Computed values

With harmonic transition-state theory on r2SCAN+rVV10//rev-vdW-DF2, we obtain for the reaction CH3N(CH2)CH2* → CH3N(CH)CH2* + H* on Al-terminated NiAl(100) (remark: the same calculation in rev-vdW-DF2 missed its lab check on barriers) a 200 °C forward rate constant, log10(k/s⁻¹) of 1.7, a 300 °C forward rate constant, log10(k/s⁻¹) of 3.9, a 400 °C forward rate constant, log10(k/s⁻¹) of 5.4 and a log10 of the site-normalized backward rate constant in s⁻¹ at unit coverages, 300 °C of 2.6.
With harmonic transition-state theory on r2SCAN+rVV10//rev-vdW-DF2, we obtain for the reaction Cu(hfac)(vtms)* → Cu(vtms)* + hfac* on Al-terminated θ-CuAl2(001) precovered with 1.6 CH3CH(CH2)CH3 per nm² (1.83 nm² cell, hfac: hexafluoroacetylacetonate, vtms: vinyltrimethylsilane, SiC5H12) (remark: the same calculation in rev-vdW-DF2 missed its lab check on clean surfaces' barriers; the layer has a lower arrangement that the search missed; may be too fast, as any rise to the separated fragments isn't counted) a 200 °C forward rate constant, log10(k/s⁻¹) of 9.1, a 300 °C forward rate constant, log10(k/s⁻¹) of 9.7, a 400 °C forward rate constant, log10(k/s⁻¹) of 10.2 and a decadic logarithm of the reactive sticking coefficient at 300 °C in the absence of blocking by the layer of 0.0.
With harmonic transition-state theory on rev-vdW-DF2, we obtain for the reaction Mo(CH2CHCH2)Cp(CO)2* + O* → MoCp(CO)2* + CH2CH(CH2)O* on Mo(110) precovered with 9.1 O per nm² (lateral cell area: 1.75 nm²) (remark: this method missed its lab check on clean surfaces' barriers; the barrier may be too high, as the path starts above the reactants' lowest state; the layer rearranges into a higher form than its reference, and a lower one may exist; the barrier may be too low, as DFT didn't follow the whole path; DFT didn't follow the whole path; may be too fast, as any rise to the separated fragments isn't counted) a base-10 logarithm of the per-site forward rate constant in s⁻¹ at 200 °C and unit coverages of -9.1, a base-10 logarithm of the per-site forward rate constant in s⁻¹ at 300 °C and unit coverages of -5.3 and a base-10 logarithm of the per-site forward rate constant in s⁻¹ at 400 °C and unit coverages of -2.7.
Calculations on the reaction Rh(C2H4)2(acac)* → Rh(CH3C(O)CHC(CH2)O)(C2H4)2* + H* on Rh(211) precovered with 7.3 CO per nm² (1.78 nm² cell, acac: acetylacetonate) with harmonic transition-state theory on optB88-vdW//rev-vdW-DF2 (remark: the same calculation in rev-vdW-DF2 missed its lab check on clean surfaces' barriers; may be too fast, as any rise to the separated fragments isn't counted) yield a 200 °C forward rate constant, log10(k/s⁻¹) of 4.5, a 300 °C forward rate constant, log10(k/s⁻¹) of 5.8, a 400 °C forward rate constant, log10(k/s⁻¹) of 6.7 and a decadic logarithm of the reactive sticking coefficient at 300 °C in the absence of blocking by the layer of 0.0.
With harmonic transition-state theory on RPBE//rev-vdW-DF2, we obtain for the reaction Al(hfac)* → Al* + hfac* on Al/Cu-terminated η2-CuAl(001) (axes b < c < a) (hfac: hexafluoroacetylacetonate) (remark: the barrier may be too low, as DFT didn't follow the whole path) a 200 °C forward rate constant, log10(k/s⁻¹) of -1.7, a 300 °C forward rate constant, log10(k/s⁻¹) of 0.9, a 400 °C forward rate constant, log10(k/s⁻¹) of 2.7 and a log10 of the site-normalized backward rate constant in s⁻¹ at unit coverages, 300 °C of 2.2.
With harmonic transition-state theory on rev-vdW-DF2, we obtain for the elementary step Si3H8* → SiH3SiHSiH3* + H* on the Si termination of Mo3Si(110) at 14.8 nm⁻² F precoverage (lateral cell area: 1.35 nm²) (remark: this method missed its lab check on clean surfaces' barriers; the surface itself rearranges; the layer rearranges into a lower form than its reference; it may split as it lands; counts from the reactant's rearranged layer; may include a further rebuilding of the surface) a 200 °C forward rate constant, log10(k/s⁻¹) of -0.3, a 300 °C forward rate constant, log10(k/s⁻¹) of 1.6 and a 400 °C forward rate constant, log10(k/s⁻¹) of 3.0.
With harmonic transition-state theory on r2SCAN+rVV10//rev-vdW-DF2, we obtain for the reaction HCOOH* → COOH* + H* on Ru(10-15) precovered with 1.2 dmpd per nm² (1.69 nm² cell, dmpd: 2,4-dimethylpentadienyl) (remark: the same calculation in rev-vdW-DF2 missed its lab check on clean surfaces' barriers) a 200 °C forward rate constant, log10(k/s⁻¹) of 9.5, a 300 °C forward rate constant, log10(k/s⁻¹) of 10.2, a 400 °C forward rate constant, log10(k/s⁻¹) of 10.7 and a log10 of the site-normalized backward rate constant in s⁻¹ at unit coverages, 300 °C of 3.2.
With harmonic transition-state theory on optB88-vdW//rev-vdW-DF2, we obtain for the reaction Pt(C2H5)F5* + H* → PtF5* + C2H6* on Pt(111) (remark: the same calculation in rev-vdW-DF2 missed its lab check on barriers; only an estimate, as no saddle converged) a base-10 logarithm of the per-site forward rate constant in s⁻¹ at 200 °C and unit coverages of -4.8, a base-10 logarithm of the per-site forward rate constant in s⁻¹ at 300 °C and unit coverages of -1.5, a base-10 logarithm of the per-site forward rate constant in s⁻¹ at 400 °C and unit coverages of 0.8 and a log10 of the site-normalized backward rate constant in s⁻¹ at unit coverages, 300 °C of 0.1.
Calculations on the reaction Ir(acac)3* → Ir(acac)2* + acac* on Ir(111) precovered with 11.2 Al per nm² (1.61 nm² cell, acac: acetylacetonate) with harmonic transition-state theory on r2SCAN+rVV10//rev-vdW-DF2 (remark: the same calculation in rev-vdW-DF2 missed its lab check on clean surfaces' barriers; the surface itself rearranges; the layer rearranges into a higher form than its reference, and a lower one may exist; the search may have missed a lower arrangement of the layer; DFT didn't follow the whole path; may be too fast, as any rise to the separated fragments isn't counted) yield a 200 °C forward rate constant, log10(k/s⁻¹) of 8.1, a 300 °C forward rate constant, log10(k/s⁻¹) of 9.0, a 400 °C forward rate constant, log10(k/s⁻¹) of 9.6 and a log10 of the reactive uptake coefficient per gas-surface collision at T = 300 °C of 0.0.
Calculations on SiH3N(CH3)2(a) → SiH2N(CH3)2(a) + H(a) on Si-terminated t-MoSi2(112) predosed to a coverage of 5.6 I atoms/nm² (lateral cell area: 1.24 nm²) with harmonic transition-state theory on optB88-vdW//rev-vdW-DF2 (remark: the same calculation in rev-vdW-DF2 missed its lab check on clean surfaces' barriers; the surface itself rearranges; the layer rearranges into a higher form than its reference, and a lower one may exist; the search may have missed a lower arrangement of the layer; may be too fast, as any rise to the separated fragments isn't counted) yield a 200 °C forward rate constant, log10(k/s⁻¹) of 6.8, a 300 °C forward rate constant, log10(k/s⁻¹) of 7.8 and a 400 °C forward rate constant, log10(k/s⁻¹) of 8.5.
With harmonic transition-state theory on r2SCAN+rVV10//rev-vdW-DF2, we obtain for the SiH3Cl* → SiH2Cl* + H* step on Si-terminated CoSi2(111) at a CH2CHCH2 precoverage of 6.3 nm⁻² (lateral cell area: 1.12 nm²) (remark: the same calculation in rev-vdW-DF2 missed its lab check on clean surfaces' barriers; the surface itself rearranges; the barrier may be too high, as the path starts above the reactants' lowest state; the layer rearranges into a higher form than its reference, and a lower one may exist; the search may have missed a lower arrangement of the layer; a lower path may have been missed; DFT didn't follow the whole path) a 200 °C forward rate constant, log10(k/s⁻¹) of -10.7, a 300 °C forward rate constant, log10(k/s⁻¹) of -7.0 and a 400 °C forward rate constant, log10(k/s⁻¹) of -4.4.
Calculations on the reaction Ru(Me-amd)2(CO)2* → Ru(CH3NC(CH3)NCH2)(Me-amd)(CO)2* + H* on Al-terminated RuAl(100) precovered with 1.9 Me-amd per nm² (1.61 nm² cell, Me-amd: N,N'-dimethylacetamidinate) with harmonic transition-state theory on r2SCAN+rVV10//rev-vdW-DF2 (remark: the same calculation in rev-vdW-DF2 missed its lab check on clean surfaces' barriers; may be too fast, as any rise to the separated fragments isn't counted) yield a 200 °C forward rate constant, log10(k/s⁻¹) of 0.5, a 300 °C forward rate constant, log10(k/s⁻¹) of 2.7 and a 400 °C forward rate constant, log10(k/s⁻¹) of 4.3.
Calculations on the reaction Si(CH3)3(OC(CH3)(CHC(CH3)(O)))* → Si(CH3)2(OC(CH3)(CHC(CH3)(O)))* + CH3* on Ni(111) with harmonic transition-state theory on RPBE//rev-vdW-DF2 (remark: the reactant is unbound in this method, so this means little) yield a 200 °C forward rate constant, log10(k/s⁻¹) of -3.7, a 300 °C forward rate constant, log10(k/s⁻¹) of -0.9 and a 400 °C forward rate constant, log10(k/s⁻¹) of 1.0.
With harmonic transition-state theory on r2SCAN+rVV10//rev-vdW-DF2, we obtain for the bond-breaking step that turns adsorbed SiHF2 into adsorbed SiF2 plus hydrogen adatom on Si/Ti-terminated Ti5Si3(0001) (remark: the same calculation in rev-vdW-DF2 missed its lab check on barriers; run without spin, with rev-vdW-DF2's change with spin added; the program warned about an electronic state) a 200 °C forward rate constant, log10(k/s⁻¹) of 8.3, a 300 °C forward rate constant, log10(k/s⁻¹) of 9.1, a 400 °C forward rate constant, log10(k/s⁻¹) of 9.7 and a log10 of the site-normalized backward rate constant in s⁻¹ at unit coverages, 300 °C of 2.3.
Calculations on decomposition of Al(CH3)ClI* to AlClI* + CH3* on D0₂₃-structured (I4/mmm) ZrAl3(110) with Al termination with harmonic transition-state theory on r2SCAN+rVV10//rev-vdW-DF2 (remark: the same calculation in rev-vdW-DF2 missed its lab check on barriers) yield a 200 °C forward rate constant, log10(k/s⁻¹) of 9.8, a 300 °C forward rate constant, log10(k/s⁻¹) of 10.2, a 400 °C forward rate constant, log10(k/s⁻¹) of 10.5, a log10 of the site-normalized backward rate constant in s⁻¹ at unit coverages, 300 °C of 12.0 and a log10 of the reactive uptake coefficient per gas-surface collision at T = 300 °C of 0.0.
With harmonic transition-state theory on rev-vdW-DF2, we obtain for the reaction SiHN(C(CH3)(NCH3))(CH3)* → Me-amd* + SiH* on Co(0001) (Me-amd: N,N'-dimethylacetamidinate) (remark: this method missed its lab check on barriers) a 200 °C forward rate constant, log10(k/s⁻¹) of 10.9, a 300 °C forward rate constant, log10(k/s⁻¹) of 11.3, a 400 °C forward rate constant, log10(k/s⁻¹) of 11.6 and a log10 of the site-normalized backward rate constant in s⁻¹ at unit coverages, 300 °C of 10.1.